First-principles data

Q: What does r2SCAN give for ScInAl (space group P-6m2, #187)?
A: The atomic volume is 20.3 Å³/atom.

Task: estimate the r2SCAN result for RuIr3 (space group P63/mmc, #194).
Answer: a-axis lattice constant 5.452 Å and cell parameter along the c axis 4.366 Å

Task: estimate the HISS result for a (001) surface slab of Ti3Ni (~8 Å thick, outermost Ni replaced by Cu).
Answer: E_vac − EF 3.90 eV

Task: estimate the DSH result for A-site-ordered perovskite YMn3Al4O12 (remark: not the ground state).
Answer: calculated widest band gap in the vicinity of the Fermi level 5.450 eV, calculated E_gap (HOMO-LUMO) 5.450 eV and maximum local spin moment 3.965 μB

Q: What does PBEsol give for CrPt5 (space group Amm2)?
A: The a-axis lattice constant is 4.538 Å, the unit cell dimension b is 8.199 Å and the cell parameter along the c axis is 4.733 Å.

Q: What does PET-OMat-S (machine-learned potential) give for MoCu5 (space group R32, #155)?
A: The elastic constant C44 is 27.38 GPa, the maximum zone-centre vibrational frequency of the computational cell is 237.2 cm^-1, the ν (Hill average) is 0.380, the longitudinal acoustic velocity (polycrystalline average) is 4.835 km s⁻¹, the aggregate shear-wave velocity VS is 2.126 km s⁻¹ and the θD from the mean sound velocity is 306.4 K.

Task: estimate the TPSS result for Sc3Pd2Ga4 (space group P-6, #174).
Answer: calculated band gap 0.00 eV

Task: estimate the r2SCAN+rVV10 result for the NaGeP(11-20) surface (space group P63mc, #186) (film 3.6 angstroms in thickness).
Answer: surface formation energy 0.64 J/m²

Task: estimate the r2SCAN result for the LaSn(001) surface (space group Cmcm, #63) (film 6.6 angstroms in thickness).
Answer: density of states within about 0.2 eV of the Fermi energy 1.169 states/eV per atom

Task: estimate the HISS result for the (110) surface of WPt5Cu4 (space group P4/mmm) (3.9 Å film) (remark: doubtful: it includes the strain energy of another functional's geometry).
Answer: surface formation energy 2.17 J/m²

Q: What does r2SCAN+rVV10 give for the BaCoF6(11-20) surface (space group R-3m, #166) (film 7.3 angstroms in thickness)?
A: The IP is 8.87 eV.

Task: estimate the r2SCAN result for Ba3Sr2Ca (space group Pm, #6).
Answer: E_f 0.03 eV per atom

Task: estimate the HSE06 result for a neutral missing Ti atom (VTi) (6-fold site) in Ti4SnN2O (space group P-6m2, #187) (cell size N_atoms = 32).
Answer: density of states within about 0.4 eV of the Fermi energy 0.408 states/eV per atom

Q: What does vdW-DF-cx give for a Sb substitutional on vanadium (Sb_V) in C15 TaV2 (substituted fraction x = 1/16)?
A: The density of states within about 0.4 eV of the Fermi energy is 0.967 states/eV per atom.

Task: estimate the HSE06 result for the (001) surface of BaTeO4 (space group P21/c) (6.8 Å film).
Answer: IP 6.38 eV

Q: What does HISS give for V3Cr4 (space group R3m)?
A: The density of states within about 0.2 eV of the Fermi energy is 0.516 states/eV per atom.